WTaCN [P3m1] / PBEsol / C33 895.4 GPa / C44 271.6 GPa
NbTaP2 [Imm2], [010]–[100] shear strain: +1.5% / PBE / mean nearest-neighbour distance 2.528 Å / shortest bond length from Ta to its first coordination sphere 2.527 Å / longest center-to-vertex distance in the Ta coordination polyhedron 2.562 Å
Al2Ga3As4Sb [R3m] / PBEsol / a 4.078 Å / c-axis lattice parameter 50.03 Å / density ρ 4.732 g cm⁻³ / mean nearest-neighbour distance 2.473 Å / shortest bond length from Ga to its first coordination sphere 2.455 Å / longest center-to-vertex distance in the Ga coordination polyhedron 2.638 Å
AlIn6As7 [I-4m2] / r2SCAN+rVV10 / electron band mass 0.03 m_0